Simulation summary

SnPbC3Si3 [Pm] by HSE12s → D(E) averaged from about 0.4 eV below to about 0.4 eV above EF 0.182 states/eV per atom, shear modulus (VRH average) 40.89 GPa, VRH-averaged elastic modulus E 100.4 GPa, highest Gamma-point phonon wavenumber of the calculated cell 902.4 1/cm, Poisson's ratio (Hill) 0.227, longitudinal acoustic velocity (polycrystalline average) 4.440 km/s
Mg9InGa2 [P4/mmm] by r²SCAN → D(E) averaged from about 0.4 eV below to about 0.4 eV above EF 0.373 states/eV per atom
KInS [Pnma] by SCAN+rVV10 → D(E) averaged from about 0.4 eV below to about 0.4 eV above EF 0.186 states/eV per atom
rock salt molybdenum mononitride by AM05 → D(E) averaged from about 0.4 eV below to about 0.4 eV above EF 0.780 states/eV per atom, highest Gamma-point phonon wavenumber of the calculated cell 411.6 1/cm
ordered SnSb0.5As2.5 [Fmm2] by PBEsol → D(E) averaged from about 0.4 eV below to about 0.4 eV above EF 0.416 states/eV per atom, highest Gamma-point phonon wavenumber of the calculated cell 185.6 1/cm
Ti4Cd [Fmmm] by r²SCAN → D(E) averaged from about 0.4 eV below to about 0.4 eV above EF 1.089 states/eV per atom, highest Gamma-point phonon wavenumber of the calculated cell 279.0 1/cm
MgLa2N2 [Fmmm] by WC → D(E) averaged from about 0.4 eV below to about 0.4 eV above EF 0.366 states/eV per atom
Mn2Fe2InGa3 [Fmmm] by r²SCAN (remark: not the ground state) → D(E) averaged from about 0.4 eV below to about 0.4 eV above EF 0.443 states/eV per atom, spin polarization ratio near the Fermi energy -12.49 %, maximum site-projected spin moment 3.570 μ_B
La2Ni8SiGe [Immm] by HISS → D(E) averaged from about 0.4 eV below to about 0.4 eV above EF 0.371 states/eV per atom
TiRh [Cmcm] by HSE06 → D(E) averaged from about 0.4 eV below to about 0.4 eV above EF 0.574 states/eV per atom
Al8As3N5 [I-4m2] by r²SCAN → D(E) averaged from about 0.4 eV below to about 0.4 eV above EF 0.146 states/eV per atom, enthalpy of mixing ΔH_mix from the F-43m end members AlAs and AlN 435.4 meV/atom
Hf4Sn2Bi5Sb [Fmm2] by HSE03 → D(E) averaged from about 0.4 eV below to about 0.4 eV above EF 0.355 states/eV per atom, enthalpy of mixing ΔH_mix from the P-4m2 end members Hf2SnSb3 and Hf2SnBi3 11.81 meV/atom
ordered BaSr0.5Ca3.5Zn [I4mm] by BEEF-vdW → D(E) averaged from about 0.4 eV below to about 0.4 eV above EF 1.220 states/eV per atom
ZrFe3Co2 [Imm2] by PBEsol+SOC → D(E) averaged from about 0.4 eV below to about 0.4 eV above EF 1.091 states/eV per atom, maximum site-projected spin moment 2.823 μ_B, maximum absolute m_orb over all atomic sites 0.116 μ_B
Mg3Zr2TiPd6 [Immm] by HISS → D(E) averaged from about 0.4 eV below to about 0.4 eV above EF 0.524 states/eV per atom
Au (gold) by r²SCAN → D(E) averaged from about 0.4 eV below to about 0.4 eV above EF 0.304 states/eV per atom, shear modulus (VRH average) 18.24 GPa, VRH-averaged elastic modulus E 52.64 GPa, elastic constant C11 167.9 GPa, elastic constant C12 146.3 GPa, elastic constant C44 25.95 GPa [observed: shear modulus 27 GPa (approximate value), Young's modulus 80 GPa, C11 186 GPa (fcc, single crystal, 298 K), C12 163 GPa (fcc, 298 K), C44 42 GPa (cubic, single crystal, 296.5 K)]
Nb8CuAg3 [I4mm] by PBEsol → D(E) averaged from about 0.4 eV below to about 0.4 eV above EF 0.835 states/eV per atom, shear modulus (VRH average) 29.87 GPa, VRH-averaged elastic modulus E 84.70 GPa, highest Gamma-point phonon wavenumber of the calculated cell 237.7 1/cm, enthalpy of mixing ΔH_mix from the P4/nmm end members Nb2Cu and Nb2Ag 11.99 meV/atom, Poisson's ratio (Hill) 0.418
Y3ZnHgIn [I4/mmm] by PBEsol → D(E) averaged from about 0.4 eV below to about 0.4 eV above EF 0.800 states/eV per atom, shear modulus (VRH average) 28.68 GPa, VRH-averaged elastic modulus E 75.59 GPa, highest Gamma-point phonon wavenumber of the calculated cell 175.8 1/cm, enthalpy of mixing ΔH_mix from the P4/mmm end members Y3Zn2In and Y3Hg2In 10.81 meV/atom, Poisson's ratio (Hill) 0.318
ordered MoIn0.5Ga0.5O3 [Pm] by optPBE-vdW → D(E) averaged from about 0.4 eV below to about 0.4 eV above EF 0.336 states/eV per atom, maximum site-projected spin moment 1.949 μ_B
ordered WGe0.25Si1.75 [P4mm] by LDA → D(E) averaged from about 0.4 eV below to about 0.4 eV above EF 0.143 states/eV per atom
Nb2Mo [P4/mmm] by BEEF-vdW → D(E) averaged from about 0.4 eV below to about 0.4 eV above EF 1.003 states/eV per atom
In6N3PAs2 [P31m], at 4 GPa by BLYP → D(E) averaged from about 0.4 eV below to about 0.4 eV above EF 0.139 states/eV per atom
Nb3V3C5N [P4/mmm] by r²SCAN → D(E) averaged from about 0.4 eV below to about 0.4 eV above EF 0.558 states/eV per atom
SrCuAl2Si [C2] by r²SCAN → D(E) averaged from about 0.4 eV below to about 0.4 eV above EF 0.220 states/eV per atom, highest Gamma-point phonon wavenumber of the calculated cell 377.9 1/cm